LiSrGaN2 [C2/m, #12] by DFT (r2SCAN) => magnetization M 0.0 μB per atom
ErGaO3 [P63cm] by hybrid DFT (HSE06) (remark: 4f moments left out) => magnetization M 0.0 μB per atom